First-principles data

formula & space group & case & functional & result \\
\hline
ordered Cd$_{0.75}$Zn$_{0.25}$S & P3m1 & neutral missing S atom (site 2 of 8), relative to the pure elements, supercell of 48 atoms & r2SCAN & formation energy 2.84 eV \\
In1 La1 Mg2 Si1(100) surface & I4mm & slab thickness = 8.8 Å & r2SCAN & density of states within about 0.2 eV of the Fermi level 0.689 states/eV per atom \\